Calculated properties

crystal, space group, functional, ΔHf [eV per atom]
MnFe2Ir, P4/mmm, r2SCAN, -0.19
HfSn(BO3)2, "R-3, rhombohedral", r2SCAN, -2.65